First-principles data

[DFT (r2SCAN)] t-LiFeO2 [Pna2_1, No. 33], bands: r2scan: bandwidth W of the frontier d manifold = 2.99 eV, dominant hopping parameter t for the frontier d bands = 0.571 eV, variation in orbital energy among the frontier d orbitals = 1.45 eV
[DFT (PBEsol)] Li2AlCrO4 [P2/c, No. 13]: bandwidth W of the frontier d manifold = 1.16 eV, dominant hopping parameter t for the frontier d bands = 0.377 eV, variation in orbital energy among the frontier d orbitals = 0.08 eV
[DFT (PBEsol)] CsVCl3 [P6_3/mmc, No. 194]: bandwidth W of the frontier d manifold = 2.95 eV, dominant hopping parameter t for the frontier d bands = 0.587 eV, variation in orbital energy among the frontier d orbitals = 1.19 eV
[DFT (PBEsol)] RbCrCl3 [I4/mcm]: bandwidth W of the frontier d manifold = 2.76 eV, dominant hopping parameter t for the frontier d bands = 0.362 eV, variation in orbital energy among the frontier d orbitals = 1.00 eV
[DFT (r2SCAN)] O3-type NaCrO2, bands: r2scan: bandwidth W of the frontier d manifold = 1.39 eV, dominant hopping parameter t for the frontier d bands = 0.207 eV, variation in orbital energy among the frontier d orbitals = 0.15 eV
[DFT (r2SCAN)] Ni2VO4F [I4_1/amd, No. 141], bands: r2scan: bandwidth W of the frontier d manifold = 1.57 eV, dominant hopping parameter t for the frontier d bands = 0.185 eV, variation in orbital energy among the frontier d orbitals = 0.25 eV
[DFT (r2SCAN)] orthorhombic perovskite NaVF3, bands: r2scan: bandwidth W of the frontier d manifold = 0.84 eV, dominant hopping parameter t for the frontier d bands = 0.112 eV, variation in orbital energy among the frontier d orbitals = 0.06 eV
[DFT (PBEsol)] Li4CrF7 [F-43m, No. 216]: bandwidth W of the frontier d manifold = 0.11 eV, dominant hopping parameter t for the frontier d bands = 0.014 eV, variation in orbital energy among the frontier d orbitals = 0.00 eV
[DFT (r2SCAN)] Cs2Ni(PO4)(OH) [P2_1/m, No. 11], bands: r2scan: bandwidth W of the frontier d manifold = 0.50 eV, dominant hopping parameter t for the frontier d bands = 0.073 eV, variation in orbital energy among the frontier d orbitals = 0.17 eV
[DFT (r2SCAN)] AgAs2O6 [C2/m], bands: r2scan: bandwidth W of the frontier d manifold = 1.27 eV, dominant hopping parameter t for the frontier d bands = 0.144 eV, variation in orbital energy among the frontier d orbitals = 0.00 eV
[DFT (PBEsol)] Cs7Fe2F11 [I4/mmm, No. 139]: bandwidth W of the frontier d manifold = 1.80 eV, dominant hopping parameter t for the frontier d bands = 0.265 eV, variation in orbital energy among the frontier d orbitals = 0.80 eV
[DFT (r2SCAN)] Cs2CuBeF6 [P2_1/m, No. 11], bands: r2scan: bandwidth W of the frontier d manifold = 0.57 eV, dominant hopping parameter t for the frontier d bands = 0.098 eV, variation in orbital energy among the frontier d orbitals = 0.26 eV
[DFT (PBEsol)] α-Fe2O3: bandwidth W of the frontier d manifold = 3.52 eV, dominant hopping parameter t for the frontier d bands = 0.411 eV, variation in orbital energy among the frontier d orbitals = 1.43 eV
[DFT (r2SCAN)] NaMnCl3 [R-3], bands: r2scan: bandwidth W of the frontier d manifold = 1.94 eV, dominant hopping parameter t for the frontier d bands = 0.121 eV, variation in orbital energy among the frontier d orbitals = 1.68 eV
[DFT (r2SCAN)] CuSe2O5 [C2/c, No. 15], bands: r2scan: bandwidth W of the frontier d manifold = 0.85 eV, dominant hopping parameter t for the frontier d bands = 0.162 eV, variation in orbital energy among the frontier d orbitals = 0.00 eV
[DFT (PBEsol)] KCu2AuF8 [C2/m, No. 12], bands: pbesol: bandwidth W of the frontier d manifold = 1.32 eV, dominant hopping parameter t for the frontier d bands = 0.176 eV, variation in orbital energy among the frontier d orbitals = 0.00 eV